Calculated properties

With LAK on r²SCAN geometries, we obtain for an O atom (of a hydroxyl; neighbours In at 2.17 Å (which has 6 O), In at 2.18 Å (6 O), In at 2.37 Å (4 O); H at 0.990 Å; 0.99 Å from the defect) at interstitial H (charge -1; as a hydroxyl; nearest metals Zn at 2.2 Å, In at 2.6 Å, Ga at 2.6 Å, In at 2.7 Å and In at 2.8 Å) in melt-quenched amorphous InGaZnO₄ (quench rate 3 K/ps) (remark: such values missed their lab check; a learned potential made the glass; metals trap two of the electrons, and in HSE06 such forms are almost never as stable as charge +1; includes a lasting rearrangement of the glass) a C_Q(¹⁷O) of -5.44 MHz and a quadrupolar asymmetry parameter ηQ of 0.69.